Computed values

## Cs3Ag2Cl2Br3 (No. 139)
HSE results
computed bandgap energy: 3.57 eV

## stannite Cu2HgGeS4
GAM results
computed bandgap energy: 0.31 eV
expt.: Cu2HgGeS4 (high-temperature orthorhombic, Pmn21): band gap 1.6 eV

## AcHgO6I (No. 149), +3% (0001) biaxial strain
HSE results
computed bandgap energy: 2.82 eV

## Sr6SiGeO2 (No. 44)
rev-vdW-DF2 results
remark: doubtful: the gap is so narrow that the bands may be crossed or inverted
computed bandgap energy: 0.09 eV

## TaPt2SSe5 (No. 156), +1.6% (0001) biaxial strain
HSE06+D3(BJ) results
computed bandgap energy: 0.00 eV

## Rb3Br2Cl (No. 63), in the unit cell of Cs3Br2Cl
DD-r2SCANH results
computed bandgap energy: 7.48 eV

## Sr3LaY3O9 (No. 146), in the unit cell of Ba3LaY3O9
HSE results
computed bandgap energy: 4.74 eV

## PdNi2Ga (P4/mmm), on the lattice of PdNi2Al
HSE results
computed bandgap energy: 0.00 eV